DFT results

At the rev-vdW-DF2 level, the band of the Si-O stretch of OH bonded to Si (mixed with the motion of the slab's own bonds; one mode per cell) at the reacting site after the step O-H* + O-Hf(NEtMe)3* → (O)2Hf(NEtMe)2* + HNEtMe (earlier: Hf(NEtMe)4 binds at O-H and loses NEtMe as HNEtMe) on amorphous SiO2 with 4.1 OH per nm² (1.5 nm² cell) (remark: such values missed their lab check in r2SCAN+rVV10; one small patch, and a learned potential made the glass; the product may have lower forms; less sure, as it couples to atoms that were held) shows a ν̃_harm of 885 cm⁻¹. At the rev-vdW-DF2 level, the band of the symmetric Ge-H stretch of GeH3 bonded to Ge (one mode per cell) at the reacting site after the step GeH4(g) → GeH3* + H* (at two bonded surface atoms (bare Ge and bare Ge)) on H-terminated Si(110) (apart from the reaction site) (cell area 1.3 nm²) (remark: the product may have lower forms) shows a ν̃_harm of 2032 cm⁻¹. According to r2SCAN+rVV10, a gain peak (mostly the O-H stretch of hydrogen-bonded OH bonded to two Hf; the higher in wavenumber of 2 such) in the infrared difference spectrum (after less before, reacting groups only, field normal to the surface, 20 cm-1 line width) of the step O-HfCl3* + H2O → O-HfCl2(OH)* + HCl (earlier: HfCl4 binds at O-H and loses Cl as HCl) on a-HfO₂ terminated by OH at an areal density of 6.7 nm⁻² (cell area 1.2 nm²) (remark: such values missed their lab check in r2SCAN+rVV10; one small patch, and a learned potential made the glass; the product may have lower forms) has a ν̃_harm of 3601 cm⁻¹. At the r2SCAN+rVV10 level, the band of the Si-N stretch of NH2 bonded to Hf and Si (one mode per cell) at the reacting site after the step N-Hf(NH2)(NEtMe)2* + NH3 → N-Hf(NH2)2(NEtMe)* + HNEtMe (earlier: Hf(NEtMe)4 binds at N-H and loses NEtMe as HNEtMe, then NH3 replaces the grafted group's NEtMe with NH2, releasing HNEtMe) on NH₂/NH-terminated β-Si₃N₄(0001) (6.0 NH₂ nm⁻², 6.0 NH nm⁻²) (cell area 1.5 nm²) (remark: such values missed their lab check in r2SCAN+rVV10; the product may have lower forms) shows a ν̃_harm of 796 cm⁻¹ and a harmonic frequency ω of the deuterated analog (D for H) of 771 cm⁻¹.